Simulation summary

1. pristine Cu(111), surface Cu atom (bonded to 9 Cu, and to O of the adsorbate; 0.1 Å above the adsorbate-free surface's top heavy atom) beside the adsorbed product of the step MoO2Cl* → MoO2* + Cl* (earlier: MoO2Cl2 dissociates at its bond to Cl), coverage = 1.14/nm2: r2SCAN+rVV10 (remark: the product may have lower forms) minimum bond distance r_min(Cu–Cu) 2.47 Å, longest Cu–Cu bond length 2.64 Å, distance from surface Cu to the bonded O atom of the adsorbate 2.03 Å